- Cu2NiSiS4 (space group I-42m): rMS-RPBEl (remark: not the ground state; doubtful: it includes the strain energy of another functional's geometry) formation energy per atom -0.29 eV per atom
- BaFeRhP2 (space group I-4m2): DFT-LDA formation energy per atom -1.02 eV per atom
- Ga3SnCN3 (space group Pm): RPA@r²SCAN formation energy per atom -0.22 eV per atom
- BaPt4Ga (space group F-43m): optB86b-vdW formation energy per atom -0.51 eV per atom
- D022 TaPt₃ (space group I4/mmm, no. 139): HSE06 hybrid DFT formation energy per atom -0.88 eV per atom
- Ru₂Al₃ (space group I4/mmm, no. 139): rev-vdW-DF2 formation energy per atom -0.68 eV per atom
- Li₂Ta₃Nb₃O₁₆ (space group C2, no. 5): r2SCAN meta-GGA formation energy per atom -2.95 eV per atom
- BaNi₂Si₂O₇ (space group I4/mmm, no. 139): r²SCAN+rVV10 (remark: not the ground state) formation energy per atom -2.21 eV per atom
- TiMo3 (space group P4/mmm): DFT (PBEsol) formation energy per atom -0.12 eV per atom
- SrAg₂Sn₃ (space group P6/mmm, no. 191): MACE-MPA-0 (machine-learned potential) formation energy per atom -0.23 eV per atom
- inverse spinel Mg₂SnO₄ (space group Imma, no. 74): DFT (PBEsol) formation energy per atom -2.34 eV per atom
- Sc₃Rh₂Ag (space group P4/mmm, no. 123): vdW-DF2 (remark: doubtful: it includes the strain energy of another functional's geometry) formation energy per atom -0.81 eV per atom